formula & space group & system & method & result & expt. \\
\hline
wurtzite aluminum arsenide & P63mc & (11-20) surface plane, film 10.0 angstroms in thickness & HSE06@PBE & theoretical smallest direct gap 2.415 eV & bulk AlAs (phase not stated): smallest direct gap 3.13 eV (4 K) \\
scheelite-type silver perrhenate & - & neutral interstitial Cu, 24-site supercell, all Δμ = 0 relative to the elemental phases & SevenNet-0 (machine-learned potential) & defect formation energy 1.25 eV & - \\